Simulation summary

When GaCdCuS3 (Cm) is calculated with r2SCAN, the adhesion work on the Ag(001) surface (r2SCAN meta-GGA) is 0.65 J m⁻², the r2SCAN interface energy with Ag(001) is 0.80 J m⁻² and the wetting ratio W_ad/2γ with Ag(001) (r²SCAN) is 0.32.
When AlLa3O6 (Cmc21) is calculated with r2SCAN, the adhesion work on the Ag(001) surface (r2SCAN meta-GGA) is 0.44 J m⁻², the r2SCAN interface energy with Ag(001) is 1.44 J m⁻² and the wetting ratio W_ad/2γ with Ag(001) (r²SCAN) is 0.22.